Computed values

Formula; System; Theory; Remark; ΔE(quintet → singlet) excluding zero-point energy [eV]
gaseous Mo(OH)2; name: dihydroxomolybdenum; PBE0-D3(BJ)//ωB97X-D3(BJ); the singlet is spin-contaminated, so the true gap may differ much; 0.94
gaseous RuOBr⁻; quintet, anion of: bromooxoruthenium; B2GP-PLYP-D3(BJ)//ωB97X-D3(BJ); the singlet is spin-contaminated, so the true gap may differ much; 0.47
gaseous MoMeF2⁻; quintet, anion of: difluoro(methyl)molybdenum; B2GP-PLYP-D3(BJ)//ωB97X-D3(BJ); the singlet is spin-contaminated, so the true gap may differ much; 0.59